Computed values

Task: estimate the LDA result for AlB2Cr2 MAB phase.
Answer: average DOS within approximately ±0.4 eV of the Fermi level 0.573 states/eV per atom

Q: What does HSE06 give for Al3Ti8 in C2/m?
A: The average DOS within approximately ±0.4 eV of the Fermi level is 0.653 states/eV per atom.